| formula | symmetry | system | theory | remark | result |
|---|---|---|---|---|---|
| proton bound to O at the 180° domain wall on (100) in tetragonal BaTiO3 | - | a, b lattice-matched to SrTiO₃, defect charge +1 e, position (0.5, 0, 0.5) in fractions of the non-polar parent unit cell, 1 defect/65 Å² of domain wall, wall constrained to stay flat while moving | HSE06 on r2SCAN+rVV10 geometries | not checked against measurements; may not be converged with the cell's length | barrier for the same area of wall without the defect 0.413 eV |
| amorphous HfO2 between TaN(001) electrodes | - | Ta atom (bonded to 1 O at 2.13 Å, 5 N at 2.22 to 2.30 Å and 1 Ta at 2.80 Å; in the electrode's outer plane) in a stack | r2SCAN ΔSCF | atoms' shifts narrowly missed their lab check; one small model of the interface | difference of the Ta 4f binding energy from that of gaseous TaF5 (the solid's counted from the Fermi level, and the gas's from the vacuum level) -11.86 eV; core-level Ta 4f binding-energy shift (relative to the mean line inside the electrode) -0.10 eV |
| Cu₂Al₃ | P3̄m1, #164 | Cu_Al-V_Al pair | RPBE | the same calculation in r2SCAN missed its lab check on diffusion in compounds; its lowest form is Cu vacancy plus 2 × Cu on Al's site; a lower path may exist | migration barrier counted from the lowest metastable state on its path (along c) 0.72 eV |
| aqueous [WO(HO2)(H2O2)(O2)(OH)] | - | roughly pentagonal bipyramidal, singlet, ligand bound by 3 O and 2 OH, protonated at O and coordinated O ×2; ligand, in any protonation state: peroxide | B3LYP-D4/C-PCM with 12 explicit outer waters | - | mean bond length from W to the ligand's O 1.966 Å; mean bond length from W to the ligand's OH 2.275 Å; mean bond length from W to oxo 1.717 Å; mean bond length from W to hydroxide 1.891 Å; number of hydrogen bonds donated to the outer waters 3; number of hydrogen bonds accepted from the outer waters 3 |
| reaction Ni(iPr-amd)2* → Ni(CH3CH(CH2)NC(CH3)NCH(CH3)CH3)(iPr-amd)* + H* on Al/Ni-terminated NiAl(110) precovered with 2.4 CH3 per nm² | - | 1.64 nm² cell, iPr-amd: N,N'-diisopropylacetamidinate | optB88-vdW//rev-vdW-DF2 | the same calculation in rev-vdW-DF2 missed its lab check on clean surfaces' barriers; the clean surface was searched harder than the layer; it binds differently on the clean surface | energy of the transition state less that on the clean surface, both relative to the gas 0.68 eV |
| gas-phase reaction BH2(OtBu) → BH + tBuOH | - | - | CCSD(T)//PBE0-D3(BJ) | not checked against measurements | reaction enthalpy at 298 K 475.9 kJ/mol |
| polar orthorhombic (Pca21) ZrO2 with Ba on 3.12% of the cation sites and compensating vacancies on 1.56% of the O sites | - | (111) film at -1% biaxial strain, one quasi-random Zr31BaO63 cell | PBEsol | not checked against measurements | theoretical band gap (counting any defect levels) 3.7 eV |
| α-cristobalite SiO₂(101) surface with 4.9 single silanols/nm² | - | etch step (*O)3SiF + MeOH(g) → (*O)2SiF(OCH3) + *OH (MeOH breaking the Si-O back bond), cell area 1.63 nm² | r2SCAN+rVV10 | charges from the smooth valence density | total Bader charge of the atoms that came from the gas (at the transition state) -0.04 e; total Bader charge of the atoms that came from the gas (with the products adsorbed) -0.05 e |
| initially bare (110)-oriented InP after a surface uptake of 6.1 × 10¹⁴ HF/cm² | - | 1.47 nm² supercell | r2SCAN+rVV10 | from a provisional projection | mean F-In ICOHP (added F bonded to 1 H and 1 In) -3.01 eV; mean F-In bond order ICOBI (added F bonded to 1 H and 1 In) 0.31; mean F-H ICOHP (added F bonded to 1 H and 1 In) -5.85 eV; mean F-H bond order ICOBI (added F bonded to 1 H and 1 In) 0.41 |
| HfZrO4 | Pc | Sc on Hf's site next to interstitial H, polar orthorhombic phase, Hf and Zr in alternate (001) planes, charge 0, C1 symmetry, local vibrational mode: the 2nd highest of 3, a bend or wag of H across its bond to O | r²SCAN | - | share of the mode's kinetic energy (on the defect's H) 0.89; share of the mode's kinetic energy (on an O 0.97 Å from the defect's H) 0.04 |
| Sr-site-substituted SrTiO₃ in the perovskite structure (1 Ba per 4 f.u.) | - | (110) film clamped to the lattice of SrRuO3, space group Pmm2, pseudocubic axes a ≤ b | LDA | the same calculation in PBEsol on the r2SCAN+rVV10 structure missed its lab check; functionals give different space groups; for one orientation of the dopants | optical permittivity along a 6.32; optical permittivity along b 6.32; optical permittivity along c 6.41 |
| hydrogenated amorphous silicon carbonitride (SiCN:H) with 21% H (modelled as Si46N32C26H28) | - | one CO molecule, at one cell's lowest site, centred 2.3 Å from the nearest atom of the undisturbed glass, closest contact O to H 2.40 Å | PBE0-D3(BJ) on r2SCAN+rVV10 geometries | not checked against measurements; the glass is a bond-switching model; bonds of the glass change; for the intact gas, which may also react with the glass; counted from a lower form of the glass | solution energy (from the free gas, negative if bound) -0.36 eV |
| CuAl | C2/m, #12 | randomly distributed substitutional Al on Cu sites, 12.0 defects per 100 lattice sites, i.e. 24% of the Cu sublattice, static lattice, directionally averaged | r2SCAN + Kubo-Greenwood on PBEsol geometries | not checked against measurements | residual resistivity 47.9 μΩ cm; residual resistivity per defect concentration 4.0 μΩ cm per % of sites |
| OsO4 adsorbed on hydroxylated α-Al2O3(0001), with 15.3 bridging OH per nm² | - | coverage 0.73 per nm², intact | rev-vdW-DF2//r2SCAN+rVV10 | not checked against measurements | adsorption energy (negative if bound) -0.54 eV |
| bare W(110) | - | reaction MoOCl4 → MoOCl3* + Cl* at a full inhibitor layer of butanal (bound by butanal → C4H7O* + ½ H2; 4.0 per nm²), 1.48 nm² cell | rev-vdW-DF2//r2SCAN+rVV10 | not checked against measurements; a product has no bond to the surface, and might desorb; the inhibitors move aside, over an unknown barrier | reaction energy (from the separated reactants to the adsorbed products) -1.37 eV |
| In-Ga-Zn oxide (amorphous, 2:1:1 metal atomic ratio) | - | O atom (bonded to 4 In at 2.13 to 2.29 Å), defect-free quenched configuration #3 | r²SCAN | such values missed their lab check; a learned potential made the glass | quadrupole coupling C_Q of ¹⁷O -2.05 MHz; field-gradient asymmetry η 0.39 |
| a-InGaZnO₄ model prepared by cooling at 270 K/ps | - | O atom (bonded to 2 In and 1 Ga; 3.51 Å from the defect) at an O vacancy (charge 0; the missing O was bonded to 2 In and 2 Zn; nearest metals Zn at 1.7 Å, In at 1.9 Å, In at 2.1 Å, Zn at 2.6 Å and Zn at 3.2 Å) | r²SCAN | not checked against measurements; a learned potential made the glass; with the core hole its sign may differ | initial-state O 1s binding-energy shift (relative to its element's mean in the defect-free film) -0.06 eV; initial-state O 1s binding-energy shift (relative to the same atom without the defect) -0.13 eV |
| HCN on Al/Ir-terminated IrAl(110) | - | - | rev-vdW-DF2 | - | zero-point energy change on adsorption 0.05 eV; net Bader charge on the adsorbate -1.04 e; work function change on adsorption (one adsorbate per 1.02 nm²) -0.35 eV; highest harmonic wavenumber of the adsorbate 3022 cm-1 |
| TaN | P-62m | interstitial Cl, Cl takes a site of N and pushes that atom out, under 1 bar each of HCl and H2, if no compound forms | r²SCAN | not checked against measurements; the small cell strains the interstitial, raising its energy | log10 of the solubility in Cl atoms per host atom (100 °C) -108.5; log10 of the solubility in Cl atoms per host atom (400 °C) -62.5; log10 of the solubility in Cl atoms per host atom (800 °C) -41.1 |
| wurtzite BeO | P63mc | - | r²SCAN | - | distance from Be to O (the 3 nearest O) 1.64 Å; stretching force constant between Be and O (the 3 nearest O) 5.0 eV/Å²; distance from Be to O (the 4th nearest O) 1.65 Å; stretching force constant between Be and O (the 4th nearest O) 4.6 eV/Å² |
| gaseous MnO2 | - | name: manganese dioxide | B2GP-PLYP-D3(BJ)//ωB97X-D3(BJ) | the double hybrid and the other functionals disagree; spin-contaminated; an electronic state is unsure | vertical ionization energy 11.50 eV |
| Ta | Im3̄m, #229 | Cu impurity | PBEsol on r2SCAN geometries | the same calculation in r2SCAN missed its lab check on differences between solutes | equilibrium activation energy of diffusion by vacancies, from its most stable site 3.92 eV |
| hcp Ru | P6₃/mmc, #194 | vacancy-mediated W diffusion on the Ru sublattice, path: the lowest for long-range travel | PBEsol | a rival form or path lies close; this method missed its lab check | migration volume (positive if pressure raises the barrier) 2.7 Å³; slope of the migration barrier with tensile biaxial strain in the (001) plane -74 meV/%; slope of the migration barrier with tensile strain under uniaxial stress along [100] (minimum over orientations) -62 meV/%; slope of the migration barrier with tensile strain under uniaxial stress along [100] (maximum over orientations) 34 meV/% |
| wet-etch step in which aqueous HF₂⁻ breaks the Si-Ge bond of the SiGe cluster model SiH₂(OH)-Ge(GeH₃)₃ | - | 3 additional explicit H₂O, etchant at 1 mol L⁻¹, associative reaction path | ωB97M-V/C-PCM//B3LYP-D4 | this method missed its lab check; in ωB97M-V/SMD it lies below a neighboring minimum, so is no barrier from that side; the vibrations don't confirm a saddle | Gibbs energy of the second transition state relative to the separated reactants (Si-Ge breaks, 25 °C) 22.3 kJ/mol |
| O + Y system (two neutral atoms in free space) | - | ΔE = E_pair − ΣE_atom, lowest electronic state identified | scalar-relativistic ωB97M-V | not checked against measurements | interaction energy (0.15 Å apart) 10306.2 eV; interaction energy (0.2 Å apart) 6038.7 eV; interaction energy (0.25 Å apart) 3857.6 eV; interaction energy (0.3 Å apart) 2541.2 eV; interaction energy (0.35 Å apart) 1730.8 eV; interaction energy (0.4 Å apart) 1218.3 eV |
| gas-phase ion-pair formation e⁻ + Sn(NMe2) → Sn⁺ + NMe2⁻ + e⁻ | - | - | B2GP-PLYP-D3(BJ)//ωB97X-D3(BJ) | not checked against measurements | thermochemical threshold energy at 0 K 9.21 eV |
| monoclinic ZrO₂ | P2₁/c, #14 | Te substitutional on O, O site surrounded by 3 Zr atoms averaging 2.09 Å away, m_tot(q = +3) = 1 μB, m_tot(q = +2) = 0 μB, q = +3 not in its ground-state configuration | r²SCAN | it has rearranged away from the named sites; one charge is never the lowest (negative U); the host also self-traps holes; such energies were too low in their lab check | vertical emission energy if radiative (hole capture at charge +2) 0.49 eV; vertical photoionization energy (hole release from charge +3) 2.16 eV |
| wurtzite ZnO | - | Ni substitutional on Zn, lowest-energy configuration for each charge state | HSE06 | a doubtful electronic state; it may have changed its form; not checked against measurements | change in formation energy at -2% biaxial strain in the (001) plane (charge 0) -19 meV |
| hcp Ti bicrystal boundary of symmetric tilt type, GB plane (112̄6), tilt axis [11̄00] | - | - | r²SCAN | this method missed its lab check; a lower structure may exist | grain boundary energy 0.76 J/m²; excess volume per area 0.14 Å |
| *PF₃ → *PF₂ + *F on the Co/Si-terminated CoSi(100) facet | - | - | harmonic transition-state theory on rev-vdW-DF2 | this method missed its lab check on barriers | log10 of the forward rate constant in s⁻¹ (200 °C) 4.3; log10 of the forward rate constant in s⁻¹ (300 °C) 5.8; log10 of the forward rate constant in s⁻¹ (400 °C) 6.8; log10 of the backward rate constant in s⁻¹ (300 °C, per site at unit coverages) 8.0; log10 of the reaction probability per collision from the gas (300 °C) 0.0 |
| hydroxylated monoclinic HfO2(-111), with 2.3 terminal OH and 2.3 bridging OH per nm² | - | O atom (in C2F3O2; bonded to C, and to Hf of the surface; one of 2 alike) of the adsorbed product of the step OH* + CF3COOH → O2CCF3* + H2O, coverage 0.76 per nm² | HSE06 ΔSCF on r2SCAN+rVV10 geometries | its lab check passed, but had no case like this; the product may have lower forms | core-level O 1s binding energy (from the vacuum level of the adsorbate-free surface, calibrated to one measured line) 537.64 eV; core-level O 1s binding-energy shift (relative to the substrate's own line) 2.44 eV |
| Si dopant on the Ga sublattice at the (213̄0)-plane 180° domain wall in wurtzite GaN | - | IDB* wall with one kink per 2.5 unit cells, moving by kink propagation, q = +1, wall area per defect 87 Å² | PBEsol on r2SCAN+rVV10 geometries | not checked against measurements; uncorrected for its images' field, which can attract the wall | binding energy to the wall (positive if they attract) 0.180 eV; size of its energy difference between the two domains 0.000 eV |